Simulation summary

baddeleyite-type hafnium dioxide, defect pair of a Nb-on-Hf substitution and an Al-on-Hf substitution, charge -1, spin 1/2, about C1 symmetry, nucleus: Al with 6 O at 1.85 to 2.11 Å, part of the defect, 3.77 Å from the atom with the most spin by PBEsol on HSE06 geometries (remark: the isotropic part lacks core polarization) -> ²⁷Al isotropic hyperfine coupling constant 3.76 MHz, ²⁷Al anisotropic hyperfine constant b (A∥ = a + 2b) 0.48 MHz
α-aluminium oxide, defect pair of a Cl-on-O substitution and a C-on-Al substitution, charge +1, spin 1/2, about C1 symmetry, nucleus: Al with 6 O at 1.85 to 2.17 Å, 2.8 Å from the atom with the most spin by HSE06 (remark: the isotropic part lacks core polarization) -> ²⁷Al isotropic hyperfine coupling constant 11.7 MHz, ²⁷Al anisotropic hyperfine constant b (A∥ = a + 2b) 1.21 MHz
wurtzite aluminium nitride (P63mc, No. 186), defect pair of a vacancy on the Al sublattice and a Ge-on-Al substitution, charge +1, spin 3/2, about Cs symmetry, nucleus: Al with 4 N at 1.87 to 1.90 Å, 4.61 Å from the atom with the most spin by PBEsol on HSE06 geometries (remark: the isotropic part lacks core polarization) -> ²⁷Al isotropic hyperfine coupling constant -7.76 MHz, ²⁷Al anisotropic hyperfine constant b (A∥ = a + 2b) 0.30 MHz
alpha-gallium(III) nitride, defect pair of a Ca-on-Ga substitution and an Al-on-Ga substitution, charge 0, spin 1/2, about C1 symmetry, nucleus: Al with 4 N at 1.84 to 1.91 Å, part of the defect, 5.34 Å from the atom with the most spin by DD-PBE0 on HSE06 geometries (remark: the isotropic part lacks core polarization) -> ²⁷Al isotropic hyperfine coupling constant -0.47 MHz, ²⁷Al anisotropic hyperfine constant b (A∥ = a + 2b) 0.14 MHz
hexagonal boron nitride, defect pair of a Be-on-B substitution and an Al-on-B substitution, at the measured lattice, charge +1, spin 1, about C1 symmetry, nucleus: Al with 4 N at 1.77 to 2.01 Å, part of the defect, 1.79 Å from the atom with the most spin by PBEsol on HSE06 geometries (remark: the isotropic part lacks core polarization) -> ²⁷Al isotropic hyperfine coupling constant -18.0 MHz, ²⁷Al anisotropic hyperfine constant b (A∥ = a + 2b) 1.71 MHz
cubic diamond (carbon), defect pair of a B substitutional and an Al substitutional, charge -1, spin 1/2, about C3v symmetry, nucleus: Al with 3 C at 1.78 Å and 1 B at 1.86 Å, part of the defect, 1.86 Å from the atom with the most spin by DD-PBE0 on HSE06 geometries (remark: the isotropic part lacks core polarization) -> ²⁷Al isotropic hyperfine coupling constant 173 MHz, ²⁷Al anisotropic hyperfine constant b (A∥ = a + 2b) 49.6 MHz